DFT results

Within RPBE//rev-vdW-DF2, an adlayer of CH2CHCHCH2 on Ru(10-11) (0.93 nm² cell) is found to have a mean adsorption energy per adsorbate (negative if bound) (1.1 per nm²) of -1.27 eV, a mean adsorption energy per adsorbate (negative if bound) (2.2 per nm²) of -1.12 eV, a mean adsorption energy per adsorbate (negative if bound) (3.2 per nm²) of -0.86 eV and a mean adsorption energy per adsorbate (negative if bound) (4.3 per nm²) of -0.18 eV.
Within r²SCAN+rVV10//rev-vdW-DF2, TaCl$_{3}$ adsorbed on the (10-12) facet of TaSi$_{2}$ with Si as the terminating layer (remark: the same calculation in rev-vdW-DF2 missed its lab check on binding energies; the surface itself rearranges) is found to have a harmonic free energy of adsorption at 10 Pa (200 °C) of -3.07 eV, a harmonic free energy of adsorption at 10 Pa (300 °C) of -2.79 eV and a harmonic free energy of adsorption at 10 Pa (400 °C) of -2.51 eV.
ytterbium-doped Hf$_{0.5}$Zr$_{0.5}$O$_{2}$, antipolar orthorhombic phase (Pbca), 12.5% of cation sites doped, 3.12% of oxygen sites vacant as compensation (no applied stress, one SQS realization with cell contents Hf$_{14}$Zr$_{14}$Yb$_{4}$O$_{62}$) was studied in r²SCAN+rVV10, where its mean Bader charge of Yb equals 2.22 e, its mean Bader charge of Hf equals 2.72 e, its mean Bader charge of Zr equals 2.68 e and its mean Bader charge of O equals -1.36 e.
Within r²SCAN with half a core hole, an O atom (neighbours Ga at 1.79 Å (which has 4 O), Ga at 1.79 Å (4 O); 2.98 Å from the defect) at an O vacancy (charge +2; the missing O was bonded to 2 In and 2 Zn; nearest metals Zn at 2.3 Å, Zn at 3.1 Å, In at 3.1 Å and In at 3.2 Å) in a-InGaZnO$_{4}$ at a low density of 5.24 g/cm³ (broadening = 1 eV, energy calibrated to expt. ZnO peak) (remark: such values missed their lab check; a learned potential made the glass) is found to have an onset of the O K-edge absorption (where the cross-section reaches 0.25 Mb) of 531.66 eV, a centroid of the O K-edge absorption (over 528 to 548 eV) of 538.81 eV, a peak energy of the O K-edge absorption (1st of 4 peaks) of 535.1 eV, a peak energy of the O K-edge absorption (2nd of 4 peaks) of 537.2 eV, a peak energy of the O K-edge absorption (3rd of 4 peaks) of 540.7 eV and a peak energy of the O K-edge absorption (4th of 4 peaks) of 543.0 eV.
Within PBEsol on r²SCAN geometries, Mg substituting for Ir at the unstable stacking fault for 1/6[11-2] slip on (111) in Ir [Fm-3m, No. 225] (remark: not checked against measurements) is found to have a segregation energy (on the site nearest the fault plane, negative if bound) of -0.168 eV.
A defect pair of C substituting for N and C substituting for N in sinoite (Si$_{2}$N$_{2}$O) (charge +1, spin 1/2, about C1 symmetry, nucleus: Si with 1 O at 1.61 Å, 2 N at 1.72 Å and 1 C at 1.87 Å, 1.87 Å from the atom with the most spin) was studied in HSE06 hybrid DFT (remark: this charge is never the stable one; the isotropic part lacks core polarization), where its principal ²⁹Si hyperfine value (smallest in size) equals 26.3 MHz, its principal ²⁹Si hyperfine value (middle in size) equals 27.4 MHz and its principal ²⁹Si hyperfine value (largest in size) equals 31.4 MHz.
Within transition-state theory on r²SCAN+rVV10, the reaction O-[C6H11]* + Hf(NMe2)4 → O-Hf(NMe2)3* + [C6H11]NMe2 (Hf(NMe2)4 = tetrakis(dimethylamido)hafnium) at a full inhibitor layer of 3-hexyne (bound by hexyne + H* → C6H11*; 2.8 per nm²) on Cu$_{2}$O(100) with 5.6 bridging OH per 100 Å² (model for the native oxide on copper) (10 Pa gas pressure, 1.43 nm² cell) (remark: not checked against measurements; a higher saddle may lie on the way; from a constrained structure, not a true saddle; with estimated vibrations) is found to have a log10 of the prefactor of the reaction from the adsorbed state in s⁻¹ (250 °C) of 9.9 and a log10 of the rate constant of the reaction from the adsorbed state in s⁻¹ (250 °C) of -17.5.
the gas-phase dissociative electron attachment e⁻ + TiF4(SMe2) → TiF3(SMe2) + F⁻ was studied in r²SCAN-D4//ωB97X-D3(BJ) (remark: not checked against measurements), where its thermochemical threshold energy at 0 K equals 2.55 eV.
Within RPBE//rev-vdW-DF2, cyclo-CH$_{2}$CH$_{2}$CH$_{2}$CH$_{2}$CH_ads at the Co/Si-terminated CoSi$_{2}$(110) surface (remark: the same calculation in rev-vdW-DF2 missed its lab check) is found to have a formation energy (against CH4(g) and H2(g)) of 4.92 eV.
Within scalar-relativistic r²SCAN, the isolated neutral Te–Re diatomic system (lowest state found, positive when the dipole vector (− to +) points toward Re) is found to have a dipole moment (1.5 Å apart) of -0.21 D, a dipole moment (1.6 Å apart) of 0.05 D, a dipole moment (1.8 Å apart) of 0.26 D, a dipole moment (2 Å apart) of 1.96 D, a dipole moment (2.2 Å apart) of 2.62 D and a dipole moment (2.4 Å apart) of 3.29 D.
Within r²SCAN-D4//ωB97X-D3(BJ), the gas-phase dissociative ionization e⁻ + TaF4(OiPr) → TaF3(OiPr) + F⁺ + 2 e⁻ (remark: not checked against measurements) is found to have a thermochemical threshold energy at 0 K of 23.66 eV.
CH3NC(CH3)NCH2 adsorbed on Co/Si-terminated CoSi(100) was studied in rev-vdW-DF2, where its zero-point energy change on adsorption equals 0.07 eV, its net Bader charge on the adsorbate equals -0.91 e, its work function change on adsorption (one adsorbate per 1.17 nm²) equals -0.80 eV and its highest harmonic wavenumber of the adsorbate equals 3054 cm-1.